First-principles data

gaseous ScH(iPr)2⁺, doublet, cation of: hydridodiisopropylscandium; ωB97X-D3(BJ); lowest Hirshfeld spin population on one isopropyl ligand 0.00; highest Hirshfeld spin population on one isopropyl ligand 0.87